compound; symmetry; method; electron DOS mass mde [mₑ]; effective density of states in the conduction band at 300 K [per cm³]; energy offset of the next same-spin conduction band [eV]; effective mass of a hole (m*h) [mₑ]; valence band DOS mass [mₑ]; hole effective density of states (Nv) at 300 K [per cm³]
monoclinic AgMg₅O₆; C2/m; DFT-r2SCAN; 7.9; 5.6e+20; 2.98; 7.5; 13; 1.2e+21